We ran r2SCAN with HSE06 band edges on Na vacancy in Na3BP2 [P21/c] (site 4e at 0.22 0.03 0.39) (remark: further charges may be stable) and found that its E$_{ZPL}$ (electron capture, initial charge 0) is 2.12 eV, its Franck-Condon shift d$_{FC}$ for capture of an electron by a center of charge 0 is 0.40 eV, its ⟨ħω⟩ (e⁻ capture, initial q = 0) is 33 meV, its lower limit on the Huang–Rhys factor for electron capture by a center of charge 0 is 12.1, its classical electron capture barrier for charge state 0 is 1.83 eV and its free-to-bound emission peak (radiative electron capture, initial q = 0) is 1.72 eV.
When C at the O position in Zr$_{2}$ON$_{2}$ [P1, triclinic] (site 1a at 0.29 0.3 0.82) is calculated with r2SCAN with HSE06 band edges (remark: further charges may be stable), the E$_{ZPL}$ (electron capture, initial charge +3) is 1.36 eV, the Franck-Condon shift d$_{FC}$ for capture of an electron by a center of charge +3 is 0.56 eV, the ⟨ħω⟩ (e⁻ capture, initial q = +3) is 103 meV, the lower limit on the Huang–Rhys factor for electron capture by a center of charge +3 is 5.4, the classical electron capture barrier for charge state +3 is 0.29 eV and the free-to-bound emission peak (radiative electron capture, initial q = +3) is 0.80 eV.
We ran HSE06 on a Sc self-interstitial in Sc$_{3}$YO$_{6}$ [Ia-3, cubic] and found that its 0–0 transition energy for hole capture starting from charge state +2 is 4.26 eV, its Franck–Condon relaxation energy on hole trapping by the +2 charge state is 0.69 eV, its ⟨ħω⟩ (h⁺ capture, initial q = +2) is 71 meV, its lower bound on the Huang–Rhys factor S for hole capture in charge state +2 is 9.8, its classical nonradiative hole-trapping barrier (defect charge +2 before capture) is 4.58 eV and its PL peak position for radiative hole capture by the +2 charge state is 3.57 eV.
When an O vacancy defect in beta-hafnium molybdate [C2/c, monoclinic] (site 8f at 0.13 0.46 0.66) is calculated with r2SCAN with HSE06 band edges (remark: further charges may be stable), the 0–0 transition energy for hole capture starting from charge state +1 is 2.43 eV, the Franck–Condon relaxation energy on hole trapping by the +1 charge state is 0.95 eV, the ⟨ħω⟩ (h⁺ capture, initial q = +1) is 80 meV, the lower bound on the Huang–Rhys factor S for hole capture in charge state +1 is 11.9, the classical nonradiative hole-trapping barrier (defect charge +1 before capture) is 0.57 eV and the PL peak position for radiative hole capture by the +1 charge state is 1.47 eV.
When Mn at the Y position in orthorhombic yttrium orthoaluminate is calculated with r2SCAN with HSE06 band edges, the E$_{ZPL}$ (electron capture, initial charge 0) is 5.03 eV, the Franck-Condon shift d$_{FC}$ for capture of an electron by a center of charge 0 is 1.85 eV, the ⟨ħω⟩ (e⁻ capture, initial q = 0) is 59 meV, the lower limit on the Huang–Rhys factor for electron capture by a center of charge 0 is 31.1, the classical electron capture barrier for charge state 0 is 1.37 eV and the free-to-bound emission peak (radiative electron capture, initial q = 0) is 3.18 eV.
We ran r2SCAN+rVV10 with HSE06 band edges on S vacancy in r-BS [R-3m] and found that its 0–0 transition energy for hole capture starting from charge state -1 is 1.72 eV, its Franck–Condon relaxation energy on hole trapping by the -1 charge state is 0.71 eV, its ⟨ħω⟩ (h⁺ capture, initial q = -1) is 41 meV, its lower bound on the Huang–Rhys factor S for hole capture in charge state -1 is 17.6, its classical nonradiative hole-trapping barrier (defect charge -1 before capture) is 0.35 eV and its PL peak position for radiative hole capture by the -1 charge state is 1.00 eV.
We ran r2SCAN with HSE06 band edges on Cr at the Cd position in tricadmium silicate (Cd$_{3}$SiO$_{5}$) [P4/nmm, tetragonal] (site 2c at 0.25 0.25 0.46) (remark: further charges may be stable) and found that its 0–0 transition energy for hole capture starting from charge state +1 is 1.39 eV, its Franck–Condon relaxation energy on hole trapping by the +1 charge state is 1.17 eV, its ⟨ħω⟩ (h⁺ capture, initial q = +1) is 31 meV, its lower bound on the Huang–Rhys factor S for hole capture in charge state +1 is 37.4 and its classical nonradiative hole-trapping barrier (defect charge +1 before capture) is 0.01 eV.
We ran r2SCAN with HSE06 band edges on N at the O position in Na$_{3}$SbO$_{3}$ [I-43m, cubic] (remark: further charges may be stable) and found that its E$_{ZPL}$ (electron capture, initial charge 0) is 2.17 eV, its Franck-Condon shift d$_{FC}$ for capture of an electron by a center of charge 0 is 0.55 eV, its ⟨ħω⟩ (e⁻ capture, initial q = 0) is 49 meV, its lower limit on the Huang–Rhys factor for electron capture by a center of charge 0 is 11.3, its classical electron capture barrier for charge state 0 is 1.20 eV and its free-to-bound emission peak (radiative electron capture, initial q = 0) is 1.62 eV.
We ran r2SCAN+rVV10 with HSE06 band edges on Tb at the Th position in ThBaBr$_{6}$ [Pmma, orthorhombic] (remark: further charges may be stable) and found that its E$_{ZPL}$ (electron capture, initial charge 0) is 3.02 eV, its Franck-Condon shift d$_{FC}$ for capture of an electron by a center of charge 0 is 1.09 eV, its ⟨ħω⟩ (e⁻ capture, initial q = 0) is 16 meV, its lower limit on the Huang–Rhys factor for electron capture by a center of charge 0 is 66.4, its classical electron capture barrier for charge state 0 is 0.86 eV and its free-to-bound emission peak (radiative electron capture, initial q = 0) is 1.93 eV.
We ran r2SCAN+rVV10 with HSE06 band edges on Sn at the As position in In$_{3}$AsSe$_{6}$ [P-1, triclinic] and found that its 0–0 transition energy for hole capture starting from charge state -1 is 0.78 eV, its Franck–Condon relaxation energy on hole trapping by the -1 charge state is 0.31 eV, its ⟨ħω⟩ (h⁺ capture, initial q = -1) is 14 meV, its lower bound on the Huang–Rhys factor S for hole capture in charge state -1 is 22.6, its classical nonradiative hole-trapping barrier (defect charge -1 before capture) is 0.18 eV and its PL peak position for radiative hole capture by the -1 charge state is 0.47 eV.
When antisite Ag on the Mg sublattice in GaMg$_{2}$AgTe$_{4}$ [I-42m, tetragonal] is calculated with r2SCAN+rVV10 with HSE06 band edges, the E$_{ZPL}$ (electron capture, initial charge 0) is 1.61 eV, the Franck-Condon shift d$_{FC}$ for capture of an electron by a center of charge 0 is 0.09 eV, the free-to-bound emission peak (radiative electron capture, initial q = 0) is 1.52 eV and the 300 K emission peak width (FWHM) for capture of a CBM electron by the 0 charge state is 0.16 eV.
We ran r2SCAN with HSE06 band edges on Si vacancy in MgCdSi2As4 [I-4] (site 2d at 0 0.5 0.75) (remark: further charges may be stable) and found that its E$_{ZPL}$ (electron capture, initial charge +1) is 1.35 eV, its Franck-Condon shift d$_{FC}$ for capture of an electron by a center of charge +1 is 0.50 eV, its ⟨ħω⟩ (e⁻ capture, initial q = +1) is 24 meV, its lower limit on the Huang–Rhys factor for electron capture by a center of charge +1 is 21.0, its classical electron capture barrier for charge state +1 is 0.36 eV and its free-to-bound emission peak (radiative electron capture, initial q = +1) is 0.85 eV.